Computed values

crystal; case; functional; remark; ΔE_B(O 1s, initial state) with respect to the pristine-film O average [eV]; ΔE_B(O 1s, initial state) with respect to the same site in the defect-free cell [eV]
amorphous 3:1:1 indium-gallium-zinc oxide; "O atom (bonded to 4 In; 3.05 Å from the defect) at an O vacancy holding one H (charge +1; as H on metal; the missing O was bonded to 3 In; nearest metals In at 2.0 Å, In at 2.1 Å, In at 2.2 Å, In at 3.2 Å and Ga at 3.6 Å)"; r2SCAN meta-GGA; "not checked against measurements; a learned potential made the glass; without the cell's charged background, about 0.2 eV higher per unit of positive charge; with the core hole its sign may differ"; -0.01; 0.08
amorphous InGaZnO4 of low density (4.75 g/cm³); "O atom (bonded to 2 Ga and 1 Zn; 3.99 Å from the defect) at an O vacancy (charge +2; the missing O was bonded to 2 In and 1 Zn; nearest metals Zn at 2.4 Å, Zn at 2.8 Å, In at 2.9 Å, Ga at 3.9 Å and Zn at 4.0 Å)"; r2SCAN meta-GGA; "not checked against measurements; a learned potential made the glass; includes a lasting rearrangement of the glass; without the cell's charged background, about 0.2 eV higher per unit of positive charge; with the core hole its sign may differ"; 0.43; -0.10
amorphous 4:2:3 indium-gallium-zinc oxide; "O atom (bonded to 2 In and 1 Ga; 3.11 Å from the defect) at an O vacancy holding one H (charge +1; as H on metal; the missing O was bonded to 1 In, 1 Ga and 1 Zn; nearest metals Ga at 1.9 Å, Zn at 2.3 Å, In at 2.6 Å, Zn at 3.0 Å and In at 3.5 Å)"; r2SCAN meta-GGA; "not checked against measurements; a learned potential made the glass; without the cell's charged background, about 0.2 eV higher per unit of positive charge; with the core hole its sign may differ"; 0.29; 0.11
amorphous 1:1:4 indium-gallium-zinc oxide; "O atom (bonded to 1 In, 1 Ga and 2 Zn; 2.88 Å from the defect) at an O vacancy holding two H (charge +2; as one H on metal and a hydroxyl; the missing O was bonded to 1 Ga and 2 Zn; nearest metals Ga at 1.8 Å, Zn at 1.9 Å, Zn at 2.9 Å, Ga at 3.3 Å and Zn at 3.4 Å)"; r2SCAN meta-GGA; "not checked against measurements; a learned potential made the glass; without the cell's charged background, about 0.2 eV higher per unit of positive charge; with the core hole its sign may differ"; 0.45; -0.03
non-crystalline In-Zn oxide of metal composition In:Zn = 1:3; "O atom (bonded to 1 In and 3 Zn; 3.52 Å from the defect) at an O vacancy holding one H (charge -1; as H on metal; the missing O was bonded to 1 In and 3 Zn; nearest metals In at 1.4 Å, Zn at 1.8 Å, Zn at 2.1 Å, Zn at 2.7 Å and Zn at 3.3 Å)"; r2SCAN meta-GGA; "not checked against measurements; a learned potential made the glass; it may ionize in a larger cell; metals trap two of the electrons, and in HSE06 such forms are almost never as stable as charge +1; without the cell's charged background, about 0.2 eV higher per unit of positive charge; with the core hole its sign may differ"; -0.23; -0.14
amorphous In-Ga-Zn oxide (In:Ga:Zn = 2:1:1); "O atom (bonded to 2 In, 1 Ga and 1 Zn; 2.88 Å from the defect) at interstitial H (charge -1; as H on metal; nearest metals In at 1.8 Å, Ga at 2.6 Å, Zn at 2.7 Å, Zn at 2.7 Å and In at 2.7 Å)"; r2SCAN meta-GGA; "not checked against measurements; a learned potential made the glass; usually not the lowest form at this charge; includes a lasting rearrangement of the glass; without the cell's charged background, about 0.2 eV higher per unit of positive charge; with the core hole its sign may differ"; -0.10; -0.07
amorphous In₂O₃; "O atom (bonded to 4 In; 2.61 Å from the defect) at an O vacancy holding one H (charge -1; as H on metal; the missing O was bonded to 3 In; nearest metals In at 1.4 Å, In at 1.9 Å, In at 2.3 Å, In at 3.1 Å and In at 3.8 Å)"; r2SCAN meta-GGA; "not checked against measurements; a learned potential made the glass; metals trap two of the electrons, and in HSE06 such forms are almost never as stable as charge +1; without the cell's charged background, about 0.2 eV higher per unit of positive charge; with the core hole its sign may differ"; 0.11; -0.14
non-crystalline In-Ga oxide of metal composition In:Ga = 3:1; "O atom (bonded to 3 In and 1 Ga; to 2 In and 1 Ga without the defect; 2.82 Å from the defect) at interstitial H (charge +1; as a hydroxyl; nearest metals In at 2.5 Å, In at 2.7 Å, In at 2.7 Å, Ga at 2.8 Å and Ga at 2.9 Å)"; r2SCAN meta-GGA; "not checked against measurements; a learned potential made the glass; includes a lasting rearrangement of the glass; without the cell's charged background, about 0.2 eV higher per unit of positive charge; with the core hole its sign may differ"; 0.15; 0.61
amorphous Ga₂O₃; "O atom (neighbours Ga at 1.83 Å (which has 4 O), Ga at 1.85 Å (4 O), Ga at 2.12 Å (5 O); 3.38 Å from the defect) at an O vacancy holding one H (charge -1; as H on metal; the missing O was bonded to 3 Ga; nearest metals Ga at 1.8 Å, Ga at 1.9 Å, Ga at 2.4 Å, Ga at 3.3 Å and Ga at 3.6 Å)"; r2SCAN meta-GGA; "not checked against measurements; a learned potential made the glass; metals trap two of the electrons, and in HSE06 such forms are almost never as stable as charge +1; without the cell's charged background, about 0.2 eV higher per unit of positive charge; with the core hole its sign may differ"; 0.33; 1.05
amorphous 5:1:6 indium-gallium-zinc oxide; "O atom (bonded to 3 Zn; 3.35 Å from the defect) at interstitial H (charge -1; as a hydroxyl; nearest metals Zn at 2.3 Å, Zn at 2.4 Å, Zn at 2.8 Å, Zn at 2.8 Å and In at 2.8 Å)"; r2SCAN meta-GGA; "not checked against measurements; a learned potential made the glass; it may ionize in a larger cell; metals trap two of the electrons, and in HSE06 such forms are almost never as stable as charge +1; includes a lasting rearrangement of the glass; without the cell's charged background, about 0.2 eV higher per unit of positive charge; with the core hole its sign may differ"; -0.61; 0.15
non-crystalline In-Ga oxide of metal composition In:Ga = 2:1; "O atom (bonded to 3 In; 3.26 Å from the defect) at interstitial H (charge +1; as a hydroxyl; nearest metals Ga at 2.4 Å, In at 2.7 Å, Ga at 2.8 Å, Ga at 3.0 Å and In at 3.2 Å)"; r2SCAN meta-GGA; "not checked against measurements; a learned potential made the glass; without the cell's charged background, about 0.2 eV higher per unit of positive charge; with the core hole its sign may differ"; -0.39; 0.03
amorphous 1:2:1 indium-gallium-zinc oxide; "O atom (bonded to 2 Ga and 1 Zn; 2.87 Å from the defect) at an O vacancy (charge 0; the missing O was bonded to 1 In and 2 Ga; nearest metals Ga at 1.4 Å, In at 1.7 Å, Ga at 2.9 Å, Zn at 3.3 Å and Ga at 3.4 Å)"; r2SCAN meta-GGA; "not checked against measurements; a learned potential made the glass; with the core hole its sign may differ"; -0.28; -0.25
non-crystalline In-Ga oxide of metal composition In:Ga = 1:1; "O atom (bonded to 2 In and 1 Ga; to 2 In and 2 Ga without the defect; 2.55 Å from the defect) at an O vacancy (charge 0; the missing O was bonded to 2 In and 1 Ga; nearest metals Ga at 1.5 Å, In at 1.7 Å, In at 2.7 Å, Ga at 3.1 Å and Ga at 3.2 Å)"; r2SCAN meta-GGA; "not checked against measurements; a learned potential made the glass; with the core hole its sign may differ"; -0.45; -0.27
amorphous In-Ga-Zn oxide (In:Ga:Zn = 10:1:1); "O atom (bonded to 3 In and 1 Zn; 3.39 Å from the defect) at an O vacancy holding one H (charge +1; as H on metal; the missing O was bonded to 3 In; nearest metals In at 1.9 Å, In at 2.2 Å, In at 2.8 Å, In at 3.3 Å and In at 3.6 Å)"; r2SCAN meta-GGA; "not checked against measurements; a learned potential made the glass; without the cell's charged background, about 0.2 eV higher per unit of positive charge; with the core hole its sign may differ"; -0.16; -0.08
amorphous 1:3:2 indium-gallium-zinc oxide; "O atom (bonded to 3 Ga and 1 Zn; to 3 Ga without the defect; 2.60 Å from the defect) at an O vacancy holding two H (charge 0; as two H on metals; the missing O was bonded to 1 Ga and 3 Zn; nearest metals Ga at 1.8 Å, Zn at 2.0 Å, Zn at 2.2 Å, Zn at 2.2 Å and Ga at 3.0 Å)"; r2SCAN meta-GGA; "not checked against measurements; a learned potential made the glass; with the core hole its sign may differ"; 0.27; -0.27
amorphous Ga-Zn oxide (Ga:Zn = 2:1); "O atom (bonded to 1 Ga and 2 Zn; 2.38 Å from the defect) at interstitial H (charge -1; as H on metal; nearest metals Ga at 1.6 Å, Ga at 2.1 Å, Ga at 2.9 Å, Zn at 3.1 Å and Zn at 3.2 Å)"; r2SCAN meta-GGA; "not checked against measurements; a learned potential made the glass; usually not the lowest form at this charge; includes a lasting rearrangement of the glass; without the cell's charged background, about 0.2 eV higher per unit of positive charge; with the core hole its sign may differ"; -0.37; -0.20